Within PBEsol, a (110)-oriented surface of vanadium nickel phosphide VNiP in No. 216 (9.5 Å film) is found to have a magnetization M of 0.47 μB/atom.
A sheet of ZrSSe was studied in HSE06 (remark: doubtful), where its ionisation energy equals 6.31 eV.
A (111)-oriented surface of fcc Sn (10.9 Å film) was studied in PET-OMAD-S (machine-learned potential), where its surface energy σ equals 0.37 J/m^2. As measured, Sn (phase not stated) has a mean surface energy of 0.68 J/m² (at melting point).
Within PBE+D3, Ga substituting for Ge (next to 2 Ge and 2 Si) in Ge2Si4C in Cm (25% Ga) is found to have a DOS near E<sub>F</sub> (about ±0.4 eV) of 0.114 states/eV per atom.
A (100)-oriented surface of tetragonal HfO<sub>2</sub> (8.9 Å film) was studied in PBEsol, where its ionisation energy equals 5.11 eV.
The (010) surface of PtNiGeSi in P21/m (5.3 Å film) was studied in PBEsol, where its mean NN distance equals 2.305 angstrom, its slab thickness between the outermost nuclei equals 3.676 angstrom and its shortest interatomic distance equals 2.216 angstrom.
The (001) surface of WMo2Si6 in C222 (6.6 Å film) was studied in PET-OMAD-S (machine-learned potential), where its surface energy σ equals 1.96 J/m^2.
Within HSE06@PBE, a (100)-oriented surface of rubidium lithium sulfide RbLiS in No. 129 (8.7 Å film) is found to have a computed min. direct gap of 3.147 eV.
Within PBE+D3(BJ), Sb<sub>4</sub>S<sub>3</sub>Se<sub>3</sub> in No. 26 is found to have a cell parameter a of 3.915 angstrom, a cell parameter along the b axis of 11.12 angstrom, a c-axis lattice parameter of 11.33 angstrom, a mass density of 5.524 g/cm^3, a mean NN distance of 2.622 angstrom and an average interlayer distance d of 5.665 angstrom.
Within r2SCAN, a (10-10)-oriented surface of wurtzite GaSb (11.4 Å film) is found to have an electron affinity of 4.02 eV. Experiment gives GaSb (F-43m) an electron affinity of 4.06 eV (approximate value).
Within r2SCAN, a neutral Se vacancy in Cd2ZnS2Se in I-4m2 (30-atom cell, from the pure elements) is found to have a defect formation enthalpy ΔH<sub>f</sub> of 2.75 eV.
Within r2SCAN+rVV10, the point defect Si<sub>Al</sub> (site 3 of 3) in gallium aluminum arsenide GaAl<sub>7</sub>As<sub>8</sub> in No. 115 (1 in 14) (remark: doubtful) is found to have a total spin magnetic moment of the cell of 0.250 μ_B and a largest on-site spin moment of 0.022 μ_B.